First-principles data

Si2H6(ads) → SiH3SiH2(ads) + H(ads) on Ru(0001) at an O precoverage of 11.8 nm⁻², surface cell area 1.02 nm² by RPBE//rev-vdW-DF2 (remark: not checked against measurements; it may split as it lands) -> reaction energy with each species adsorbed separately -0.43 eV
the reaction Mo(CH3C(O)CHC(CH2)O)* → Mo* + CH3C(O)CHC(CH2)O* on Mo(321) by rev-vdW-DF2 (remark: this method puts whole depositions too far uphill) -> reaction energy with each species adsorbed separately 0.03 eV